r2SCAN+rVV10 gives the etch step (*O)3SiCl + HF(g) + H2O(g) → (*O)3SiF + HCl(g) + H2O(g) (HF replacing Cl, with H2O as the proton's relay) on α-cristobalite SiO2(101) with a surface Cl concentration of 4.9 × 10¹⁴ atoms/cm² (simulation box with 1.63 nm² in-plane area) a length of the newly formed Si–F bond in the product of 1.57 angstrom.